DFT results

Formula & Space group & Method & Remark & E$_{f}$ [eV/atom] \\
\hline
copper indium telluride Cu$_{5}$InTe & P4/mmm & GGA-PBEsol & - & 0.1 \\
AsGa$_{2}$In$_{2}$N$_{3}$ & Cm & r²SCAN & - & -0.1 \\
indium gallium antimonide In$_{2}$Ga$_{5}$Sb$_{7}$ & R3m & optB88-vdW & doubtful: it includes the strain energy of another functional's geometry & -0.1 \\
Ta-Pd-In compound TaPd$_{2}$In & P4/mmm & r2SCAN+rVV10 & - & -0.4 \\
tungsten germanide W$_{2}$Ge$_{3}$ & I4/mmm & optPBE-vdW & - & 0.3 \\
Ta-Ir compound Ta$_{2}$Ir & I4/mcm & PET-OMat-S (machine-learned potential) & - & -0.4 \\
AuGe2SiP4 & Fmm2 & GGA-PBEsol & doubtful: the cell's symmetry or starting geometry may have kept it from a lower structure & 0.0 \\
Ir-Au-Zn compound Ir$_{2}$AuZn$_{3}$ & Cmmm & SCAN & doubtful: it includes the strain energy of another functional's geometry & -0.2 \\